DFT results

rev-vdW-DF2 gives vanadium on Mo's site beside O on S's site in free-standing monolayer 2H-MoS2 (remark: not checked against measurements) a formation energy when neutral (from bcc V, O2 gas, bcc Mo and α-S) of -1.25 eV. r2SCAN+rVV10 predicts that interstitial sulfur embedded within a suspended 2H-phase WS2 monolayer subjected to 4% equibiaxial tension (remark: the same atoms are lower as another defect; not checked against measurements) has an E_form of the neutral defect relative to bulk α-S of 4.67 eV, a ΔEf, neutral charge state, W-rich conditions of 5.87 eV and a ΔEf, neutral charge state, S-rich conditions of 4.67 eV. HSE06 predicts that Ni_Se in free-standing monolayer 2H-WSe2 (remark: a hybrid suits the metal reservoir poorly; not checked against measurements) has a formation energy when neutral (from fcc Ni and solid Se) of 3.21 eV. rev-vdW-DF2 gives Cr adatom on free-standing monolayer 2H-MoTe2 (remark: the same atoms are lower as another defect; not checked against measurements) a neutral defect formation energy referenced to bcc Cr of 3.23 eV. HSE06 predicts that Cl adatom on free-standing monolayer black phosphorus (remark: not checked against measurements) has a formation energy for charge state q = 0, with Cl2 gas as the source of -0.05 eV. rev-vdW-DF2 gives Se adatom on a freestanding 1T-phase ZrSe2 monolayer (remark: depends on the cell's size; not checked against measurements) a neutral-state formation energy with the Se chemical potential set to elemental solid Se of 0.64 eV, a ΔEf, neutral charge state, Zr-rich conditions of 2.59 eV and a ΔEf, neutral charge state, Se-rich conditions of 0.64 eV. r2SCAN+rVV10 predicts that an adatom of Cr on free-standing monolayer h-BN (remark: not checked against measurements) has a neutral defect formation energy referenced to bcc Cr of 3.49 eV. rev-vdW-DF2 gives substitutional OH on the Se site in freestanding single-layer 1T-PtSe2 (remark: its spin or shape changed in this method; a lower bound, as the guest's own compounds aren't counted; not checked against measurements) a formation energy for q = 0, Pt-rich, with μ_O set by O2 gas and μ_H by H2 gas of -0.96 eV and a formation energy for q = 0, Se-rich, with μ_O set by O2 gas and μ_H by H2 gas of -0.52 eV. rev-vdW-DF2 gives a freestanding InSe monolayer with one Se atom replaced by NH (remark: not checked against measurements) a formation energy when neutral (from N2 gas, H2 gas and solid Se) of 0.69 eV. HSE06 predicts that Cr on Hf's site in free-standing monolayer 1T-HfS2 (remark: depends on the cell's size; a hybrid suits the metal reservoir poorly; a lower bound, as the guest's own compounds aren't counted; not checked against measurements) has an energy of formation when neutral, hafnium-rich, taking chromium from its bcc crystal of 3.97 eV and an energy of formation when neutral, sulfur-rich, taking chromium from its bcc crystal of -1.34 eV. HSE06 predicts that freestanding 2H-MoSe2 monolayer with neighboring Mo and Se vacancies (remark: not checked against measurements) has a formation energy when neutral (from bcc Mo and solid Se) of 7.46 eV, a ΔEf, neutral charge state, Mo-rich conditions of 6.30 eV and a ΔEf, neutral charge state, Se-rich conditions of 5.15 eV. r2SCAN+rVV10 gives Ni adatom on a freestanding 1T-phase HfSe2 monolayer (remark: not checked against measurements) a formation enthalpy of the neutral defect with respect to fcc Ni of 0.83 eV. rev-vdW-DF2 gives In on Sn's site beside a vacancy of S in free-standing monolayer 1T-SnS2 (remark: not checked against measurements) a formation energy when neutral (from solid In, α-Sn and α-S) of 1.30 eV. r2SCAN+rVV10 predicts that interstitial Mo inside the layer in free-standing monolayer MoSSe (Janus 2H) (remark: the same atoms are lower as another defect; not checked against measurements) has a neutral defect formation energy referenced to bcc Mo of 4.44 eV.